Simulation summary

A surface Si atom (bonded to 2 Si, and to Cl and Nb of the adsorbate; 0.2 Å above the adsorbate-free surface's top heavy atom) beside reacted NbCl5 (split into Cl2Nb (on Si) and 3 × Cl (on Si)) on clean Si(100)-p(2×2) surface with asymmetric dimers (at a coverage of 0.85/nm²) was studied in r²SCAN ΔSCF on r²SCAN+rVV10 geometries (remark: its lab check passed, but had no case like this; other products may be lower), where its core-level Si 2p3/2 binding energy (from the vacuum level of the adsorbate-free surface, calibrated to one measured line) equals 104.87 eV, its core-level Si 2p3/2 binding-energy shift (relative to the substrate's own line) equals 0.62 eV, its initial-state part of the Si 2p3/2 shift (relative to the substrate's own line) equals 0.51 eV and its final-state (screening) part of the Si 2p3/2 shift (relative to the substrate's own line) equals 0.11 eV.

Within LAK on r²SCAN geometries, an O atom (bonded to 1 In and 3 Zn; 3.40 Å from the defect) at an O vacancy (charge 0; the missing O was bonded to 1 In, 1 Ga and 1 Zn; nearest metals Ga at 1.4 Å, In at 1.8 Å, Zn at 2.5 Å, In at 3.5 Å and In at 3.5 Å) in non-crystalline In–Ga–Zn oxide with [In]:[Ga]:[Zn] = 1:1:4 (remark: such values missed their lab check; a learned potential made the glass) is found to have a quadrupole coupling C_Q of ¹⁷O of 2.95 MHz.

SiBr2N(CH3)2* → SiBrN(CH3)2* + Br* on the Si-terminated C54-TiSi2(111) surface was studied in harmonic transition-state theory on optB88-vdW//rev-vdW-DF2 (remark: the same calculation in rev-vdW-DF2 missed its lab check on barriers), where its log10 of the forward rate constant in s⁻¹ (200 °C) equals 8.3, its log10 of the forward rate constant in s⁻¹ (300 °C) equals 9.1, its log10 of the forward rate constant in s⁻¹ (400 °C) equals 9.7 and its log10 of the backward rate constant in s⁻¹ (300 °C, per site at unit coverages) equals 10.4.

A Zn atom (bonded to 5 O at 1.99 to 2.22 Å) in non-crystalline In–Ga–Zn oxide with [In]:[Ga]:[Zn] = 2:3:1 (pristine, quenched model 2) was studied in HSE06 on r²SCAN geometries (remark: such values missed their lab check; a learned potential made the glass), where its quadrupole coupling C_Q of ⁶⁷Zn equals 27.4 MHz.